OsTlBr<sub>6</sub> in No. 166, +1.5% uniaxial strain along [11-20] by DFT (PBEsol) => largest spin moment on one atom 1.609 μB, energy relative to the unstrained cell 0.032 meV/atom, uniaxial stress, positive in tension 0.036 GPa
thallium cobalt trichloride in No. 194, spins up-up-down-down by MS-B86bl => largest spin moment on one atom 2.577 μB, energy relative to the parallel start -31.48 meV per Co atom
Rb<sub>2</sub>MoOCl<sub>5</sub> in No. 107 by optB88-vdW => largest spin moment on one atom 0.808 μB
Fe<sub>7</sub>Rh<sub>3</sub>PdNi<sub>3</sub> in No. 99, on the lattice of Fe7Co3PdNi3 by HISS (remark: doubtful: the run may have ended in a false, metastable or unconverged electronic or spin state) => largest spin moment on one atom 3.425 μB
TiFe<sub>2</sub>Si in No. 225, on the lattice of TiFe2Ge by DFT (PBEsol) => largest spin moment on one atom 0.000 μB, Poisson's ratio (Hill average) 0.227, longitudinal speed of sound in a polycrystal 7.657 km/s, transverse speed of sound in a polycrystal 4.552 km/s, elastic Debye temperature 660.0 K
C<sub>20</sub>H<sub>12</sub>N<sub>4</sub>NiS<sub>8</sub> in No. 2, at 1 GPa by HSE06+D3(BJ) => largest spin moment on one atom 0.262 μB
manganese(II) pyrophosphate in No. 12, on the lattice of Co2P2O7 by DFT (PBEsol) => largest spin moment on one atom 4.477 μB
SrMnIn<sub>3</sub> in No. 221, +2% uniaxial strain along [001] by DFT (LDA) => largest spin moment on one atom 2.032 μB, energy relative to the unstrained cell 4.783 meV/atom, uniaxial stress, positive in tension 2.995 GPa
Li<sub>3</sub>CrH<sub>6</sub> in No. 12 by hybrid DFT (HSE06) => largest spin moment on one atom 2.975 μB
LiZrCoSi in P-43m by HSE03 => largest spin moment on one atom 1.588 μB
VMo3Se6Te2 in P3m1 by mBEEF => largest spin moment on one atom 1.189 μB
copper metasilicate in No. 51, -2.4% biaxial strain in the (001) plane by r²SCAN+D3(BJ) (remark: not the ground state) => largest spin moment on one atom 0.691 μB, mean in-plane stress, positive in tension -4.755 GPa
NiBiF<sub>5</sub> in No. 15, spins up-up-down-down by LDA+U => largest spin moment on one atom 1.706 μB, energy relative to the parallel start -8.014 meV per Ni atom
PbFe2Cl6 in P-31m by hybrid DFT (HSE06) => largest spin moment on one atom 3.657 μB
manganese diselenide in No. 164, spins up-up-down by LDA+SOC => largest spin moment on one atom 2.579 μB, largest orbital moment on one atom, in size 0.036 μB, energy relative to the parallel start 12.72 meV per Mn atom; vs lab value: MnSe2 (pyrite, Pa-3): ordered moment = 5 μB (for Mn)
LiLuNiSi in No. 216, on the lattice of LiScNiSi by DFT (PBEsol) => largest spin moment on one atom 0.000 μB, Poisson's ratio (Hill average) 0.264, longitudinal speed of sound in a polycrystal 5.574 km/s, transverse speed of sound in a polycrystal 3.157 km/s, elastic Debye temperature 446.0 K
Li<sub>2</sub>NiBr<sub>5</sub> in No. 8, -0.8% biaxial strain in the (010) plane by hybrid DFT (HSE06) => largest spin moment on one atom 0.985 μB
SrBiFeNbO<sub>6</sub> in No. 146, -0.75% biaxial strain in the (0001) plane by PBE0-1/3 => largest spin moment on one atom 3.700 μB
BaSrMnZn2As2O2 in I4mm, +1% biaxial strain in the (001) plane, other dimensions held by hybrid DFT (HSE06) => largest spin moment on one atom 4.471 μB
RaMnTeO<sub>6</sub> in No. 149, at 4 GPa by hybrid DFT (HSE06) => largest spin moment on one atom 2.915 μB
NiTa2Br12 in P-1 by MS-PBEl => largest spin moment on one atom 1.508 μB
Tl<sub>2</sub>MnSnTe<sub>4</sub> in No. 121 by TPSS => largest spin moment on one atom 4.210 μB
La3CoInS7 in P63, spins ferromagnetic by DFT (PBEsol) => largest spin moment on one atom 0.791 μB
Co<sub>4</sub>P<sub>6</sub>N<sub>12</sub>O in No. 217 by hybrid DFT (HSE06) (remark: not the ground state) => largest spin moment on one atom 2.675 μB